{"compound": "yttrium niobium oxide YNbO4", "space_group": "P2/c", "method": "DFT (PBEsol)", "a-axis lattice constant [Å]": 5.087, "cell length b [Å]": 5.389, "cell length c [Å]": 5.278, "density ρ [g/cm3]": 5.674, "mean nearest-neighbor separation [Å]": 1.965, "β angle of the conventional unit cell [°]": 96.07, "measured": "YNbO4 (β-fergusonite, C2/c): density = 5.57 g/cm³ (calculated from cell)"}
{"compound": "Sb4STe5", "space_group": "Cm", "system": "sheet, 3 layers", "method": "HSEsol", "remark": "doubtful", "E_vac − E_VBM [eV]": 4.5}
{"compound": "Ga5AlAs2Sb4", "space_group": "Cm", "system": "neutral Sb vacancy (site 4 of 4), 36-atom cell, from the pure elements", "method": "DFT (PBEsol)", "remark": "doubtful", "E_form [eV]": 2.2}
{"compound": "M-type GdTaO4", "system": "Ni atom occupying a Ta lattice site, 1 in 4", "method": "DFT (r2SCAN)", "total spin magnetic moment of the cell [μ_B]": 29, "maximum atom-resolved spin moment [μ_B]": 6.928}
{"compound": "strontium copper manganese germanide SrCuMnGe2", "space_group": "I-4m2", "system": "(100) facet, 6.3 Å film", "method": "DFT (PBEsol)", "remark": "doubtful", "DOS spin polarization near EF [%]": -13.80}
{"compound": "actinium iron nitride Ac2FeN3", "space_group": "Immm", "system": "O atom occupying a N lattice site (next to 2 Fe), 1 in 18", "method": "MS-B86bl", "remark": "doubtful: it includes the strain energy of another functional's geometry", "substitutional energy [eV]": -3.2}
{"compound": "Rh-Sn compound RhSn4", "space_group": "Ccce", "system": "(110) facet, 11.1 Å film", "method": "DFT (PBEsol)", "surface energy σ [J/m2]": 0.8}
{"compound": "hafnium gallium phosphide Hf6GaP2", "space_group": "P-62m", "system": "(10-10) facet, 6.2 Å film", "method": "optB88-vdW", "E_vac − EF [eV]": 4.0}
{"compound": "hexagonal HoH3O3", "method": "HSE03", "maximum atom-resolved spin moment [μ_B]": 3.942}
{"compound": "La-Pd-Sn compound La3Pd2Sn4", "space_group": "C2/m", "system": "(010) facet, 7.0 Å film", "method": "SOGGA", "near-Fermi-level density of states (DOS, window half-width ≈ 0.2 eV) [states/eV per atom]": 0.978}
{"compound": "Ta-Mo compound Ta3Mo", "space_group": "I4/mmm", "system": "(100) facet, 11.5 Å film", "method": "DFT (r2SCAN)", "surface energy σ [J/m2]": 2.7}
{"compound": "Ti8CN4", "space_group": "P-4m2", "system": "Sn atom occupying a Ti lattice site (site 1 of 4), 1 in 16", "method": "MACE-MPA-0 (machine-learned potential)", "substitutional energy [eV]": 4.3}
{"compound": "TiSSe", "space_group": "Cmc21", "method": "r2SCAN+D3(BJ)", "atomic volume [Å³/atom]": 21}
{"compound": "TiNbCN", "space_group": "C2/m", "method": "DFT (PBEsol)", "ΔEf [eV/atom]": -1.2}
{"compound": "Sc-Zn-Al compound Sc6ZnAl5", "space_group": "Cmmm", "system": "neutral vacant Al site (site 3 of 3), 36-atom cell, from the pure elements", "method": "PET-MAD-S 1.6 (machine-learned potential)", "E_form [eV]": 1.5}
{"compound": "Sr2Ag2In", "space_group": "C2/c", "method": "hybrid DFT (HSE06)", "remark": "doubtful: it includes the strain energy of another functional's geometry", "ΔEf [eV/atom]": -0.4}